Compound, Case, Method, Remark, a_iso(¹¹⁹Sn) [MHz], Anisotropic part (A∥ − a)/2 of the ¹¹⁹Sn hyperfine interaction [MHz]
rutile tin dioxide, "Sn monovacancy, charge -1, spin 1/2, about C1 symmetry, nucleus: Sn with 6 O at 2.04 to 2.09 Å, 4.13 Å from the atom with the most spin", r2SCAN on HSE06 geometries, the state is in doubt; the isotropic part lacks core polarization, 24.3, -1.71